Calculated properties

An O atom (bonded to 2 In, 1 Ga and 1 Zn; 3.26 Å from the defect) at interstitial H (charge -1; as a hydroxyl; nearest metals Zn at 2.3 Å, Zn at 2.6 Å, In at 2.7 Å, In at 2.9 Å and In at 2.9 Å) in amorphous In-Ga-Zn oxide (In:Ga:Zn = 5:1:6) was studied in HSE06 on r2SCAN geometries (remark: such values missed their lab check; a learned potential made the glass; it may ionize in a larger cell; metals trap two of the electrons, and in HSE06 such forms are almost never as stable as charge +1; includes a lasting rearrangement of the glass), where its oxygen-17 quadrupolar coupling C_Q equals -3.28 MHz.

An O atom (bonded to 2 Ga and 1 Zn; 2.82 Å from the defect) at an O vacancy (charge +2; the missing O was bonded to 2 Ga and 1 Zn; nearest metals Ga at 2.3 Å, Ga at 2.5 Å, Ga at 2.6 Å, Zn at 3.1 Å and Ga at 3.4 Å) in gallium zinc oxide (amorphous, 2 Ga per 1 Zn) was studied in LAK on r2SCAN geometries (remark: such values missed their lab check; a learned potential made the glass), where its oxygen-17 quadrupolar coupling C_Q equals 5.92 MHz.

Within LAK on r2SCAN geometries, an O atom (bonded to 4 Zn; 2.48 Å from the defect) at an O vacancy (charge +2; the missing O was bonded to 4 Zn; nearest metals Zn at 1.9 Å, Zn at 2.1 Å, Zn at 2.4 Å, Zn at 3.0 Å and Zn at 3.3 Å) in amorphous Ga-Zn oxide (Ga:Zn = 1:2) (remark: such values missed their lab check; a learned potential made the glass) is found to have an oxygen-17 quadrupolar coupling C_Q of -1.63 MHz.

An O atom (bonded to 2 In and 2 Zn; to 3 In and 1 Zn without the defect; 3.87 Å from the defect) at an O vacancy (charge +2; the missing O was bonded to 1 In and 3 Zn; nearest metals Zn at 1.9 Å, Zn at 2.1 Å, In at 2.5 Å, Zn at 2.6 Å and Zn at 3.1 Å) in amorphous multicomponent oxide with In, Ga and Zn cations in a mole ratio of 2:1:3 was studied in HSE06 on r2SCAN geometries (remark: such values missed their lab check; a learned potential made the glass), where its oxygen-17 quadrupolar coupling C_Q equals 3.07 MHz.

An O atom (bonded to 4 In; 3.75 Å from the defect) at an O vacancy (charge 0; the missing O was bonded to 2 In and 2 Zn; nearest metals Zn at 1.7 Å, In at 1.8 Å, In at 2.1 Å, Zn at 2.3 Å and Zn at 3.0 Å) in indium zinc oxide (amorphous, 1 In per 1 Zn) was studied in HSE06 on r2SCAN geometries (remark: such values missed their lab check; a learned potential made the glass), where its oxygen-17 quadrupolar coupling C_Q equals 2.08 MHz.

Within LAK on r2SCAN geometries, an O atom (bonded to 2 Ga and 2 Zn; 2.74 Å from the defect) at an O vacancy holding two H (charge 0; as two H on metals; the missing O was bonded to 2 Ga and 1 Zn; nearest metals Ga at 1.8 Å, Ga at 2.1 Å, Zn at 2.1 Å, Ga at 3.5 Å and Zn at 3.7 Å) in gallium zinc oxide (amorphous, 1 Ga per 1 Zn) (remark: such values missed their lab check; a learned potential made the glass) is found to have an oxygen-17 quadrupolar coupling C_Q of 2.46 MHz.

An O atom (bonded to 1 In and 2 Ga; 3.23 Å from the defect) at an O vacancy (charge +2; the missing O was bonded to 1 In and 2 Ga; nearest metals Ga at 2.4 Å, Ga at 2.6 Å, In at 2.6 Å, In at 3.0 Å and Ga at 3.1 Å) in indium gallium oxide (amorphous, 1 In per 5 Ga) was studied in HSE06 on r2SCAN geometries (remark: such values missed their lab check; a learned potential made the glass; includes a lasting rearrangement of the glass), where its oxygen-17 quadrupolar coupling C_Q equals 4.02 MHz.

An O atom (bonded to 2 In and 1 Ga; 3.99 Å from the defect) at interstitial H (charge +1; as a hydroxyl; nearest metals Ga at 2.4 Å, Zn at 2.6 Å, In at 2.7 Å, Ga at 3.2 Å and Zn at 3.3 Å) in reduced-density amorphous InGaZnO$_4$ (ρ = 4.75 g cm⁻³) was studied in LAK on r2SCAN geometries (remark: such values missed their lab check; a learned potential made the glass; includes a lasting rearrangement of the glass), where its oxygen-17 quadrupolar coupling C_Q equals 6.00 MHz.

Within LAK on r2SCAN geometries, an O atom (bonded to 2 In, 1 Ga and 1 Zn; 3.20 Å from the defect) at an O vacancy (charge +2; the missing O was bonded to 4 In; nearest metals In at 2.1 Å, In at 2.4 Å, In at 2.4 Å, In at 2.7 Å and In at 3.6 Å) in amorphous multicomponent oxide with In, Ga and Zn cations in a mole ratio of 10:1:1 (remark: such values missed their lab check; a learned potential made the glass) is found to have an oxygen-17 quadrupolar coupling C_Q of -2.06 MHz.

An O atom (bonded to 3 Ga; 3.29 Å from the defect) at interstitial H (charge -1; as a hydroxyl; nearest metals Ga at 2.5 Å, Ga at 2.5 Å, Ga at 2.8 Å, Ga at 2.9 Å and Ga at 3.1 Å) in amorphous Ga$_2$O$_3$ (a-Ga$_2$O$_3$) was studied in LAK on r2SCAN geometries (remark: such values missed their lab check; a learned potential made the glass; metals trap two of the electrons), where its oxygen-17 quadrupolar coupling C_Q equals 5.52 MHz.

Within HSE06 on r2SCAN geometries, an O atom (bonded to 2 In, 1 Ga and 1 Zn; 2.76 Å from the defect) at an O vacancy with one H 2.8 Å away (charge -1; as H on metal; the missing O was bonded to 1 In, 1 Ga and 2 Zn; the metals nearest to the vacant site are Ga at 1.5 Å, In at 1.8 Å, Zn at 2.7 Å, Zn at 2.9 Å and Zn at 3.0 Å) in amorphous In-Ga-Zn oxide (In:Ga:Zn = 3:1:2) (remark: such values missed their lab check; a learned potential made the glass; it may ionize in a larger cell; metals trap two of the electrons, and in HSE06 such forms are almost never as stable as charge +1) is found to have an oxygen-17 quadrupolar coupling C_Q of 3.26 MHz.

Within DFT-r2SCAN, an O atom (neighbours In at 2.13 Å (which has 6 O), In at 2.24 Å (5 O), In at 2.25 Å (5 O), In at 2.31 Å (5 O); 2.89 Å from the defect) at an O vacancy holding two H (charge 0; as two H on metals; the missing O was bonded to 3 In; nearest metals In at 2.0 Å, In at 2.1 Å, In at 2.2 Å, In at 3.3 Å and Zn at 3.3 Å) in indium zinc oxide (amorphous, 5 In per 1 Zn) (remark: such values missed their lab check; a learned potential made the glass) is found to have an oxygen-17 quadrupolar coupling C_Q of -2.59 MHz and an EFG asymmetry parameter η of 0.51.

Within HSE06 on r2SCAN geometries, an O atom (bonded to 2 Ga and 1 Zn; 2.73 Å from the defect) at an O vacancy holding one H (charge -1; as H on metal; the missing O was bonded to 1 In, 1 Ga and 1 Zn; nearest metals Ga at 1.6 Å, Zn at 1.7 Å, In at 2.5 Å, Zn at 3.2 Å and Ga at 3.2 Å) in amorphous multicomponent oxide with In, Ga and Zn cations in a mole ratio of 1:2:1 (remark: such values missed their lab check; a learned potential made the glass; metals trap two of the electrons, and in HSE06 such forms are almost never as stable as charge +1; the sign means little, as η is near 1) is found to have an oxygen-17 quadrupolar coupling C_Q of -5.14 MHz.

An O atom (bonded to 2 In and 1 Ga; 3.14 Å from the defect) at an O vacancy with one H 3.7 Å away (charge -1; as H on metal; the missing O was bonded to 1 In, 1 Ga and 2 Zn; the metals nearest to the vacant site are Zn at 1.6 Å, In at 2.0 Å, In at 2.2 Å, Zn at 2.3 Å and Ga at 3.0 Å) in amorphous multicomponent oxide with In, Ga and Zn cations in a mole ratio of 4:2:3 was studied in LAK on r2SCAN geometries (remark: such values missed their lab check; a learned potential made the glass; it may ionize in a larger cell; metals trap two of the electrons, and in HSE06 such forms are almost never as stable as charge +1), where its oxygen-17 quadrupolar coupling C_Q equals 5.37 MHz.

An O atom (bonded to 3 In and 1 Zn; to 3 In without the defect; 2.37 Å from the defect) at an O vacancy holding one H (charge +1; as H on metal; the missing O was bonded to 2 In and 1 Zn; nearest metals Zn at 1.8 Å, In at 2.1 Å, In at 2.6 Å, In at 3.7 Å and Zn at 3.8 Å) in indium zinc oxide (amorphous, 2 In per 1 Zn) was studied in HSE06 on r2SCAN geometries (remark: such values missed their lab check; a learned potential made the glass; includes a lasting rearrangement of the glass; the sign means little, as η is near 1), where its oxygen-17 quadrupolar coupling C_Q equals -4.29 MHz.

Within DFT-r2SCAN, an O atom (bonded to 2 Ga and 1 Zn at 1.85 to 1.86 Å) in amorphous multicomponent oxide with In, Ga and Zn cations in a mole ratio of 4:1:1 (sample 7, generated by quenching, no defect introduced) (remark: such values missed their lab check; a learned potential made the glass) is found to have an oxygen-17 quadrupolar coupling C_Q of 4.90 MHz and an EFG asymmetry parameter η of 0.69.